DFT results

Task: estimate the r2SCAN meta-GGA result for monoclinic (P21/c) Hf0.75Zr0.25O2 with Si on 6.25% of the cation sites (stress-free, one quasi-random Hf23Zr7Si2O64 cell).
Answer: tr(ε^S)/3 (static, relative) 17.8, lowest principal static κ at fixed strain 15.1, median principal value of the static relative permittivity tensor, constant strain 18.0 and largest principal static relative permittivity ε^S 20.2

Q: What does r2SCAN+rVV10 give for one rhenium atom on an unsupported 1H-WSe2 monolayer with two neighbouring selenium vacancies on the upper side (at the energy maximum along the penetration reaction coordinate)?
A: The height above the mid-plane of the sheet is 0.64 Å, the Bader charge on the Re atom is -0.01 e, the local magnetic moment on the Re atom from Hirshfeld partitioning is 0.79 Bohr magnetons, the net spin magnetization is 1 Bohr magnetons, the shortest Re-Se distance is 2.48 Å and the shortest Re-W distance is 2.48 Å.

Task: estimate the transition-state theory on r2SCAN+rVV10 result for the reaction O-H* + ZrI4 → O-ZrI3* + HI (first ligand exchange) on hydroxylated α-Al2O3(0001) surface bearing 15.3 bridging OH per nm² (1.37 nm² supercell) (remark: this method missed its lab check on barriers; a higher saddle may lie on the way; a lower path may exist).
Answer: log10 of the first-order rate constant in s⁻¹ for barrier crossing from the adsorbed state at 100 °C -8.5, log10 of the first-order rate constant in s⁻¹ for barrier crossing from the adsorbed state at 200 °C -3.9, log10 of the first-order rate constant in s⁻¹ for barrier crossing from the adsorbed state at 300 °C -0.9 and log10 of the first-order rate constant in s⁻¹ for barrier crossing from the adsorbed state at 400 °C 1.2

Q: What does ωB97M-V//ωB97X-D3(BJ) give for the gas-phase silylation SiH3N(CH3)2 + Si2Cl6 → CH3N(CH3)SiH2SiCl3 + SiHCl3?
A: The quantum tunnelling correction factor at 100 °C from the Eckart model for the highest transition state is 1, the quantum tunnelling correction factor at 200 °C from the Eckart model for the highest transition state is 1, the quantum tunnelling correction factor at 300 °C from the Eckart model for the highest transition state is 1 and the quantum tunnelling correction factor at 400 °C from the Eckart model for the highest transition state is 1.

Task: estimate the rev-vdW-DF2 result for the reaction Rh(Cp)* + H* → Rh* + CpH* on Rh(100) (remark: this method missed its lab check; only an estimate, as no saddle converged).
Answer: energy barrier measured from the isolated adsorbed reactants 1.54 eV

Q: What does r2SCAN+rVV10 give for the reaction SiH2Cl* → SiH2* + Cl* (decomposition of an adsorbed fragment; the group's Cl moves to a surface Si atom that is three or more bonds from its site, and its Si atom bonds to a surface Si atom that is two bonds from its site) at the two atoms of one dimer (Si-SiH2Cl and Si-Cl) on otherwise clean Si(001)-2×1, strained by +1.5% in its plane (2.44 nm² cell) (remark: not checked against measurements; the reference surface relaxed to a lower form)?
A: The ΔEr to the product at the lowest-energy site found is -0.76 eV.

Q: What does HSE06 on r2SCAN geometries give for an In atom (bonded to 5 O; to 4 O without the defect; 2.57 Å from the defect) at interstitial H (charge +1; as a hydroxyl; nearest metals Zn at 2.2 Å, Zn at 2.4 Å, In at 2.6 Å, Zn at 2.6 Å and Ga at 2.9 Å) in a-InGaZnO (In:Ga:Zn = 1:3:2) (remark: such values missed their lab check, which had only other elements; a learned potential made the glass)?
A: The ¹¹⁵In NQCC (C_Q) is -233 MHz.

Q: What does optB88-vdW//rev-vdW-DF2 give for the reaction Ni(iPr-dad)2(g) + 25/2 O2(g) → Ni(s) + 12 CO2(g) + 4 HCN(g) + 13 H2(g) + H2O(g) (iPr-dad: 1,4-diisopropyl-1,4-diazabutadiene) (remark: this method missed its lab check, putting depositions too far uphill)?
A: The reaction energy (electronic) is -40.18 eV, the Gibbs free energy change at 200 °C for gaseous reactants and products each at 1 bar is -53.12 eV, the Gibbs free energy change at 300 °C for gaseous reactants and products each at 1 bar is -55.28 eV and the Gibbs free energy change at 400 °C for gaseous reactants and products each at 1 bar is -57.48 eV.

Task: estimate the HSE06 hybrid DFT result for Bi_{Ca} in CaF2 (No. 225) (chemical potentials referenced to the elemental phases) (remark: not checked against measurements).
Answer: energy of defect formation with the Fermi level at the gap centre 5.69 eV, ground-state defect charge for EF − EV = Eg/2 1 e, energy of formation for net charge +3 with the electron chemical potential at the VBM -0.96 eV, energy of formation for net charge +2 with the electron chemical potential at the VBM -0.22 eV, energy of formation for net charge +1 with the electron chemical potential at the VBM 0.96 eV and energy of formation for net charge -1 with the electron chemical potential at the VBM 15.20 eV

Q: What does DD-PBE0 on HSE06 geometries give for C on O's site next to N on O's site in monoclinic ZrO2 (P21/c) (charge +2, spin 1/2, on the O site with 3 Zr at a mean 2.09 Å and the O site with 3 Zr at a mean 2.09 Å, about C1 symmetry, nucleus: Zr with 5 O at 2.06 to 2.18 Å, 1 N at 2.28 Å and 1 C at 2.29 Å, 2.29 Å from the atom with the most spin) (remark: not checked against measurements)?
A: The e²qQ/h (⁹¹Zr) is 33.1 MHz.

Task: estimate the HSE06 hybrid DFT result for the C_{O}-Ca_{Hf} complex in monoclinic HfO2 (No. 14) (charge -1, spin 1/2, on the O site with 3 Hf at a mean 2.08 Å, about C1 symmetry, nucleus: Ca with 6 O at 2.20 to 2.41 Å, part of the defect, 2.93 Å from the atom with the most spin).
Answer: ⁴³Ca nuclear quadrupole coupling constant -3.91 MHz, η 0.35 and spin density integrated over the atom's Voronoi cell 0.000 electrons

Q: What does r2SCAN meta-GGA give for a freestanding [2-1-10]-oriented nanowire, 0.47 nm in diameter, of Ta2N (No. 164) (wire stoichiometry Ta2N2, 4 atoms in the 1D unit cell) (remark: magnetic here, unlike the bulk, perhaps spuriously)?
A: The broadened density of states at the Fermi level (EF in the band gap) is 0.0370 states/(eV atom).